Ru(Me-amd)2(CO)2 adsorbed on Ru(0001) precovered with 5.7 CO per nm², 1.59 nm² cell, Me-amd: N,N'-dimethylacetamidinate
functional: rev-vdW-DF2
Bader charge on the adsorbate (net): -0.49 e
work-function difference between the surface with and without the adsorbate: -0.99 eV
highest harmonic vibrational frequency of the adsorbate: 3095 cm⁻¹

COOH adsorbed on Mo(110) precovered with 10.7 CO per nm², 1.12 nm² cell
functional: rev-vdW-DF2
Bader charge on the adsorbate (net): -0.81 e
work-function difference between the surface with and without the adsorbate: -0.21 eV
highest harmonic vibrational frequency of the adsorbate: 3517 cm⁻¹